Simulation summary

r2SCAN gives Ag4TiS5 in I4 an electric field gradient Vzz at Ag of 3.94 ×10²¹ V/m², a silver electric field gradient (EFG) asymmetry parameter of 0.55, an electric field gradient Vzz at Ti of 0.39 ×10²¹ V/m², a titanium electric field gradient (EFG) asymmetry parameter of 0.00, an absolute value of the nuclear quadrupole coupling constant of titanium of 2.35 MHz and a highest NQR transition frequency for Ti of 0.504 MHz.
r2SCAN predicts that Y2Co2Sn in C2/c has an electric field gradient Vzz at Sn of -5.87 ×10²¹ V/m² and a tin electric field gradient (EFG) asymmetry parameter of 0.06.
r2SCAN gives RbCd2GaO4 in I-42m an electric field gradient Vzz at Rb of 1.04 ×10²¹ V/m², a rubidium electric field gradient (EFG) asymmetry parameter of 0.00, an absolute value of the nuclear quadrupole coupling constant of rubidium of 3.36 MHz, a highest NQR transition frequency for Rb of 1.68 MHz, an electric field gradient Vzz at Cd of 15.8 ×10²¹ V/m² and a cadmium electric field gradient (EFG) asymmetry parameter of 0.00.
r²SCAN+rVV10 gives CsPdNpTe3 in P21/m an electric field gradient Vzz at Cs of -4.63 ×10²¹ V/m², a cesium electric field gradient (EFG) asymmetry parameter of 0.51, an absolute value of the nuclear quadrupole coupling constant of cesium of 0.384 MHz, a highest NQR transition frequency for Cs of 0.080 MHz, an electric field gradient Vzz at Pd of -10.6 ×10²¹ V/m² and a palladium electric field gradient (EFG) asymmetry parameter of 0.90.
r2SCAN predicts that HfMoCr in Imma has an electric field gradient Vzz at Hf of -2.78 ×10²¹ V/m², a hafnium electric field gradient (EFG) asymmetry parameter of 0.09, an absolute value of the nuclear quadrupole coupling constant of hafnium of 227 MHz, a highest NQR transition frequency for Hf of 48.6 MHz, an electric field gradient Vzz at Mo of 5.02 ×10²¹ V/m² and a molybdenum electric field gradient (EFG) asymmetry parameter of 0.54.
r2SCAN gives ZnInAlS4 in I-4 an electric field gradient Vzz at Zn of -0.062 ×10²¹ V/m², a zinc electric field gradient (EFG) asymmetry parameter of 0.00, an absolute value of the nuclear quadrupole coupling constant of zinc of 0.182 MHz, a highest NQR transition frequency for Zn of 0.054 MHz, an electric field gradient Vzz at In of 1.50 ×10²¹ V/m² and an indium electric field gradient (EFG) asymmetry parameter of 0.00.
r2SCAN gives La2IrAgAl in P21/m an electric field gradient Vzz at Ag of 10.3 ×10²¹ V/m², a silver electric field gradient (EFG) asymmetry parameter of 0.27, an electric field gradient Vzz at Al of -2.67 ×10²¹ V/m², an aluminum electric field gradient (EFG) asymmetry parameter of 0.21, an absolute value of the nuclear quadrupole coupling constant of aluminum of 9.47 MHz and a highest NQR transition frequency for Al of 2.81 MHz.
r2SCAN predicts that CaAg4In4 in I4/m has an electric field gradient Vzz at In of -5.22 ×10²¹ V/m², an indium electric field gradient (EFG) asymmetry parameter of 0.58, an absolute value of the nuclear quadrupole coupling constant of indium of 97.4 MHz and a highest NQR transition frequency for In of 15.8 MHz.